| compound | space group | system | theory | remark | result |
|---|---|---|---|---|---|
| O3-type sodium chromium disulfide | - | -2% biaxial strain in the (0001) plane | B3LYP | - | magnetic moment per atom 0.75 Bohr magnetons per atom |
| LaYAl2O6 | #123 | - | DFT (r2SCAN) | - | elastic stiffness c33 379.8 GPa; elastic stiffness c44 164.2 GPa; Poisson's ratio νH in the Hill approximation 0.224; longitudinal wave speed cL in a polycrystal 8.268 km/s; speed of sound (shear waves, polycrystal) 4.932 km/s; Debye characteristic temperature from elastic data 744.0 K |
| CoPtSi2 | P21 | -2% biaxial strain in the (001) plane | MACE-MPA-0 (machine-learned potential) | - | ΔE vs. the undeformed cell 2.318 meV atom⁻¹; mean in-plane stress σ∥ (positive = tensile) -1.419 GPa |
| MgCdSn2O6 | #146 | +4.5% uniaxial strain along [0001] | HSE06@PBE | - | computed energy gap 3.31 eV |
| TiMoRu6 | #187 | -0.8% biaxial strain in the (11-20) plane | DFT (PBEsol) | - | mean density of states in a window of roughly ±0.2 eV centred on EF 1.226 states/eV per atom; ΔE vs. the undeformed cell 2.803 meV atom⁻¹; mean in-plane stress σ∥ (positive = tensile) -3.867 GPa |
| Ga2InN3 | #164 | +2% uniaxial strain along [11-20] | DFT (PBE) | - | unit-cell parameter a 3.123 Å; cell length c 7.677 Å; mass density 7.486 g/cm^3; mean nearest-neighbour (NN) spacing 2.150 Å; shortest In–neighbor distance in the first coordination shell 2.309 Å; distance from indium to the furthest atom in its first coordination sphere 2.315 Å |
| SnSb | P-6m2 | - | DFT (PBE) | - | mean density of states in a window of roughly ±0.2 eV centred on EF 0.559 states/eV per atom |
| TaWSe4 | #164 | - | DFT-LDA | - | mean density of states in a window of roughly ±0.4 eV centred on EF 0.358 states/eV per atom |
| sulfur | #152 | - | DFT (PBE) | - | directional harmonic mean hole mass ⟨1/mh*⟩⁻¹ 0.879 m0 |
| mercurous bromide | #139 | +0.8% uniaxial strain along [100] | HSE06@PBE | - | computed energy gap 2.70 eV |
| Zr2HfGeSi2N8 | #8 | - | DFT (PBEsol) | - | mass density 6.088 g/cm^3; mean nearest-neighbour (NN) spacing 1.843 Å; unit-cell parameter a 10.08 Å; b lattice parameter 6.227 Å; cell length c 6.252 Å; conventional unit cell angle β 123.2 degrees |
| Cs4MgAs2Cl12 | #166 | - | PBE+D3(BJ) | doubtful | me* 0.55 m0 |